DFT results

PtCu4Co2Mn in Fmm2
functional: MACE-MPA-0 (machine-learned potential)
Hill-averaged shear modulus G_H: 59.54 GPa
Young's modulus E in the Hill approximation: 157.5 GPa
polycrystalline Poisson's ratio ν (Hill average): 0.323
aggregate compressional wave velocity V_P: 4.705 km/s
polycrystalline shear wave velocity: 2.409 km/s
Debye temperature Θ_D from the average sound velocity: 345.4 K

SnSb4Se7 in P-3m1
functional: BEEF-vdW
Hill-averaged shear modulus G_H: 11.47 GPa
Young's modulus E in the Hill approximation: 27.83 GPa
second-order elastic constant C11: 67.95 GPa
second-order elastic constant C12: 18.08 GPa
second-order elastic constant C13: 5.82 GPa

TiCu2BeSe4 in I-42m
functional: PET-OMAD-S (machine-learned potential)
Hill-averaged shear modulus G_H: 16.83 GPa
Young's modulus E in the Hill approximation: 46.94 GPa
second-order elastic constant C11: 91.83 GPa
second-order elastic constant C12: 74.64 GPa
second-order elastic constant C13: 63.13 GPa
second-order elastic constant C33: 84.04 GPa

Al2NaLiSe4 in I-42m
functional: PET-MAD-S 1.6 (machine-learned potential)
Hill-averaged shear modulus G_H: 14.03 GPa
Young's modulus E in the Hill approximation: 37.57 GPa
second-order elastic constant C11: 54.80 GPa
second-order elastic constant C12: 41.53 GPa
second-order elastic constant C13: 25.31 GPa
second-order elastic constant C33: 57.03 GPa